[ωB97X-D3(BJ)] product complex of the gas-phase reaction HfCpCl3 + Si(OCH3)(OSiH3)3 → Hf(OSi(OSiH3)3)Cl3 + cyclo[CH(CH3)CHCHCHCH], singlet; second reactant: a molecular model of a methoxy group; surface modeled: silica: entropy at 298 K and 1 bar relative to the separated reactants = -243.2 J/(mol K), Hf-Si distance (additional bond between the two reactants) = 3.55 Å, Hf-Si Mayer bond order (additional bond between the two reactants) = 0.12, Hf-H distance (additional bond between the two reactants) = 2.34 Å, Hf-H Mayer bond order (additional bond between the two reactants) = 0.17, total Hirshfeld charge on the first reactant's atoms = 0.22 e
[PBEsol (partly with r2SCAN force constants) + T-matrix and Boltzmann transport] 4H-SiC (space group P63mc), Pd on C's site, 4H polytype, hexagonal (h) C site, charge +2, no free-carrier scattering, averaged over directions (remark: the same calculation in r2SCAN missed its lab check on dopants that give free carriers; the defect's scattering is probably a little low; from a small supercell, whose images affect the defect strongly): lattice thermal conductivity at 300 K (1e17 defects/cm³) = 423 W/(m K), lattice thermal conductivity at 300 K (1e18 defects/cm³) = 406 W/(m K), lattice thermal conductivity at 300 K (1e19 defects/cm³) = 330 W/(m K), lattice thermal conductivity at 300 K (1e20 defects/cm³) = 149 W/(m K)
[DD-PBE0 on r2SCAN+rVV10 geometries] 8-formula-unit SrTiO3 perovskite supercell with 1 Mg substituted for Ti and 2 La for Sr, lowest arrangement found, stress-free, space group P1 (remark: not checked against measurements): theoretical band gap = 3.66 eV
[r2SCAN+rVV10] amorphous InGaZnO4 surface bearing 6.9 OH groups per nm², reaction O-H* + O-Ti(OiPr)3* → (O)2Ti(OiPr)2* + iPrOH (later ligand exchange; following O-H* + Ti(OiPr)4 → O-Ti(OiPr)3* + iPrOH; the grafted Ti is bonded to one O and one OH of the surface), 1.16 nm² cell (remark: not checked against measurements; one patch of a glass that a learned potential made): reaction energy (to the separated products) = 1.09 eV, reaction energy (to the adsorbed products, before desorption) = 0.12 eV, desorption energy of the gaseous product = 0.97 eV
[harmonic transition-state theory on rev-vdW-DF2] dissociation of adsorbed HI into adsorbed H and I on Si-terminated hexagonal MoSi2(10-11) (remark: this method missed its lab check on barriers; the surface itself rearranges): log10 of the backward rate constant in s⁻¹ (300 °C, per site at unit coverages) = -1.3
[DD-r2SCAN] monoclinic hafnium oxide, complex of hafnium-site aluminum and oxygen-site nitrogen, in its lowest form at each charge (remark: not checked against measurements): transition level above valence band (+3/+2) = 1.95 eV, pressure coefficient of the transition level's height above the valence band (+3/+2) = -11 meV/GPa, pressure coefficient of the transition level's depth below the conduction band (+3/+2) = 18 meV/GPa
[r2SCAN ΔSCF on r2SCAN+rVV10 geometries] (111)-oriented TiN with O on every N site of the next growth layer and H attached to one of every three such O atoms, surface Ti atom (bonded to H and 3 O, and to 2 Cl and Mo of the adsorbate; 0.8 Å above the adsorbate-free surface's top heavy atom) beside intact adsorbed MoCl5, coverage 1.08 per nm² (remark: its lab check passed, but had no case like this; an idealized termination; may be in another magnetic state; a bond of the surface opens; may include a change of magnetic state): core-level Ti 2p3/2 binding-energy shift (relative to the substrate's own line) = 0.16 eV, final-state (screening) part of the Ti 2p3/2 shift (relative to the substrate's own line) = -1.30 eV
[DFT-HSE06] Au2TiAl (space group Fm-3m) (remark: not checked against measurements; the lattice has imaginary phonons at 295 K in one or more functionals; this method has a lower state, which isn't used): product ρλ of resistivity and mean free path (constant mean free path) = 13.4 ×10⁻¹⁶ Ω m²
[one-shot HSE06 on r2SCAN+rVV10 orbitals and geometries] unsupported 8-cation-layer ZrO2 (100) slab cleaved from the tetragonal P42/nmc phase, indexed on a 3.6 × 3.6 × 5.2 Å cell, with 3 × (O added as a peroxide) on each face per 37 Å² cell (remark: not checked against measurements; it may have no barrier to the lower form; only metastable; the k-mesh can miss a band edge): ionisation energy (mean of both faces) = 7.18 eV, electron affinity (mean of both faces) = 2.24 eV, theoretical band gap (counting any surface states) = 4.94 eV
[r2SCAN+rVV10//rev-vdW-DF2] surface reaction CH3N_ads → CH2N_ads + H_ads on CoAl(110), Al/Co termination (remark: the same calculation in rev-vdW-DF2 missed its lab check; the slab's lower magnetic state isn't used): activation barrier from the adsorbed reactant = 0.25 eV
[ωB97X-D3(BJ)] gaseous OsO2F2⁺, doublet, cation of: difluorodioxoosmium: Os-O distance (center to ligand) = 1.647 Å, Os-F distance (center to ligand) = 1.808 Å, F-Os-F angle = 93 degrees, F-Os-O angle = 112 degrees, O-Os-O angle = 115 degrees
[DD-r2SCAN + one-dimensional multiphonon theory with HSE06 coupling] α-Al2O3 (space group R-3c), interstitial Au, net spin 0 μB at charge +1 and 1 μB at charge 0, in a metastable form at charge 0 (remark: one charge is never the lowest (negative U); it has rearranged away from the named sites; from an extrapolated curve; near or past the s-wave limit, so it only shows fast capture; such values missed their lab check badly, and real capture can be far faster): direct multiphonon capture cross-section at 300 K (electron capture at charge +1) = 5.4e-12 cm²
[r2SCAN+rVV10] wurtzite Al0.75Sc0.25N doped with 8.33% Gd on the cation sites, stress-free, one quasi-random Al32Sc12Gd4N48 cell, single domain (remark: not checked against measurements): piezoelectric constant e33 = 2.31 C/m², piezoelectric constant e31 = -0.71 C/m², piezoelectric constant e15 = -0.32 C/m², piezoelectric constant e31,f of a clamped film = -1.99 C/m²
[r2SCAN-D4//ωB97X-D3(BJ)] dissociative electron ionisation of an isolated PdOCl molecule into PdO⁺, atomic chlorine and 2 outgoing electrons (remark: not checked against measurements): thermochemical threshold energy at 0 K = 12.26 eV
[DFT-HSE06] O vacancy near the interface of Hf0.5Zr0.5O2/SiO2 on Si(001), 2.2 Å into the amorphous SiO2 from interface 1, the upper (001) face of Si against SiO2, at a site bonded to 2 Si (remark: one site in one model): net spin moment (charge state 0) = 0.00 μB, shortest distance across the vacancy, Si-Si (charge state 0) = 2.51 Å
[HSE06-D3(BJ)//r2SCAN+rVV10] amorphous Si3N4 surface bearing 4.3 fluorine atoms and 4.3 NH groups per square nanometer, etch step (*N)3SiF + HF(g) + H2O(g) → (*N)2SiF2 + *NH + H2O(g) (HF breaking the Si-N back bond, with H2O as the proton's relay), at the Si that starts bonded to F at 1.58, N at 1.73, N at 1.77 and N at 1.80 Å, whose 1.77 Å bond breaks, 1.16 nm² cell (remark: its edge-sharing tetrahedra may be unusually reactive; one patch of a glass that a learned potential made; one site of one small amorphous model; the surface is metastable, as it has a lower form): theoretical gap of the thin slab with its surface states (after the step, with any gaseous product gone) = 4.99 eV, highest occupied level of the slab (after the step, with any gaseous product gone, relative to vacuum) = -6.75 eV, lowest unoccupied level of the slab (after the step, with any gaseous product gone, relative to vacuum) = -1.76 eV